Simulation summary

r2SCAN run on (001)-oriented Er5GeS4 surface (space group No. 87) (remark: on (001), N next to Er, H to Er and Ge) finished: dissociative adsorption barrier of gas-phase NH3 (r2SCAN) = 0.16 eV, DFT-r2SCAN reaction barrier for NH3 dissociation from the adsorbed molecular precursor = 1.12 eV, r2SCAN saddle-point energy for NH3 dissociation = 0.16 eV, r2SCAN dissociative adsorption energy of NH3 (adjacent fragments) = -0.35 eV
r2SCAN run on (001)-oriented NiTiSm surface (space group No. 129) (remark: on (001), with the saddle 0.24 eV below the gas) finished: dissociative adsorption barrier of gas-phase NH3 (r2SCAN) = 0.00 eV
r2SCAN run on (0001)-oriented GaTa2C MAX phase surface (remark: on the Ta side of (0001), with the saddle 0.24 eV below the gas) finished: dissociative adsorption barrier of gas-phase NH3 (r2SCAN) = 0.00 eV
r2SCAN run on (110)-oriented AlCuEr2 surface (space group No. 123) (remark: on (110), with the saddle 0.37 eV below the gas) finished: dissociative adsorption barrier of gas-phase NH3 (r2SCAN) = 0.00 eV
r2SCAN run on Tb4HgS2 (space group R-3m), (0001) surface (remark: on (0001), with the saddle 0.33 eV below the gas) finished: dissociative adsorption barrier of gas-phase NH3 (r2SCAN) = 0.00 eV
r2SCAN run on (110)-oriented NiFe3Mo6N2 surface (space group No. 4) (remark: on the FeNi side of (110), with the saddle 0.60 eV below the gas) finished: dissociative adsorption barrier of gas-phase NH3 (r2SCAN) = 0.00 eV
r2SCAN run on (11-21)-oriented Cu4Zr3Ge2 surface (space group No. 189) (remark: on the Cu side of (11−21), with the saddle 0.61 eV below the gas) finished: dissociative adsorption barrier of gas-phase NH3 (r2SCAN) = 0.00 eV
r2SCAN run on (102)-oriented stannite-type ZnCu2SiTe4 surface (remark: on (102), with the saddle 0.37 eV below the gas) finished: dissociative adsorption barrier of gas-phase NH3 (r2SCAN) = 0.00 eV
r2SCAN run on TiNbB3 (space group Cmcm), (010) surface (remark: on (010), with the saddle 0.73 eV below the gas) finished: dissociative adsorption barrier of gas-phase NH3 (r2SCAN) = 0.00 eV
r2SCAN run on LaSnO (space group P4/nmm), (001) surface (remark: on the La side of (001), next to La) finished: dissociative adsorption barrier of gas-phase NH3 (r2SCAN) = 0.15 eV, DFT-r2SCAN reaction barrier for NH3 dissociation from the adsorbed molecular precursor = 0.92 eV, r2SCAN saddle-point energy for NH3 dissociation = 0.146 eV, r2SCAN dissociative adsorption energy of NH3 (adjacent fragments) = -2.02 eV
r2SCAN run on (11-20)-oriented BiSc2Se surface (space group No. 166) (remark: on (11−20), with the saddle 0.45 eV below the gas) finished: dissociative adsorption barrier of gas-phase NH3 (r2SCAN) = 0.00 eV
r2SCAN run on ZrTiB2 (space group Amm2), (001) surface (remark: on the Ti side of (001), with the saddle 0.32 eV below the gas) finished: dissociative adsorption barrier of gas-phase NH3 (r2SCAN) = 0.00 eV
r2SCAN run on (001)-oriented Ti6CN2 surface (space group No. 12) (remark: on (001), with the saddle 0.88 eV below the gas) finished: dissociative adsorption barrier of gas-phase NH3 (r2SCAN) = 0.00 eV
r2SCAN run on La4Ni3Au (space group Pmm2), (001) surface (remark: on the first side of (001), with the saddle 0.04 eV below the gas) finished: dissociative adsorption barrier of gas-phase NH3 (r2SCAN) = 0.00 eV
r2SCAN run on (110)-oriented In2CdGeAs4 surface (space group No. 121) (remark: on the CdGeAs2 side of (110), N next to Ge, H to As) finished: dissociative adsorption barrier of gas-phase NH3 (r2SCAN) = 0.34 eV, DFT-r2SCAN reaction barrier for NH3 dissociation from the adsorbed molecular precursor = 1.36 eV, r2SCAN saddle-point energy for NH3 dissociation = 0.343 eV, r2SCAN dissociative adsorption energy of NH3 (adjacent fragments) = -0.65 eV
r2SCAN run on (001)-oriented ZnNi3Pr4 surface (space group No. 25) (remark: on the first side of (001), with the saddle 0.04 eV below the gas) finished: dissociative adsorption barrier of gas-phase NH3 (r2SCAN) = 0.00 eV
r2SCAN run on (101)-oriented SnCoY surface (space group No. 62) (remark: on (101), with the saddle 0.19 eV below the gas) finished: dissociative adsorption barrier of gas-phase NH3 (r2SCAN) = 0.00 eV
r2SCAN run on (130)-oriented ZrHf2As surface (space group No. 63) (remark: on (130), with the saddle 0.60 eV below the gas) finished: dissociative adsorption barrier of gas-phase NH3 (r2SCAN) = 0.00 eV
r2SCAN run on (310)-oriented NbHf4N4 surface (space group No. 87) (remark: on (310), with the saddle 0.28 eV below the gas) finished: dissociative adsorption barrier of gas-phase NH3 (r2SCAN) = 0.00 eV
r2SCAN run on TiTa2Nb2 (space group I4/mmm), (110) surface (remark: on (110), with the saddle 0.59 eV below the gas) finished: dissociative adsorption barrier of gas-phase NH3 (r2SCAN) = 0.00 eV
r2SCAN run on ScZr4N4 (space group I4/m), (310) surface (remark: on (310), with the saddle 0.12 eV below the gas) finished: dissociative adsorption barrier of gas-phase NH3 (r2SCAN) = 0.00 eV
r2SCAN run on (01-15)-oriented Zr2ScN2 surface (space group No. 166) (remark: on (01−15), with the saddle 0.26 eV below the gas) finished: dissociative adsorption barrier of gas-phase NH3 (r2SCAN) = 0.00 eV
r2SCAN run on (010)-oriented NbSi surface (space group No. 63) (remark: on (010), next to Nb) finished: dissociative adsorption barrier of gas-phase NH3 (r2SCAN) = 0.40 eV, DFT-r2SCAN reaction barrier for NH3 dissociation from the adsorbed molecular precursor = 1.36 eV, r2SCAN saddle-point energy for NH3 dissociation = 0.396 eV, r2SCAN dissociative adsorption energy of NH3 (adjacent fragments) = -0.87 eV
r2SCAN run on antiperovskite Ca3SnO (space group Pm-3m), (100) surface (remark: on (100), with the saddle 0.56 eV below the gas) finished: dissociative adsorption barrier of gas-phase NH3 (r2SCAN) = 0.00 eV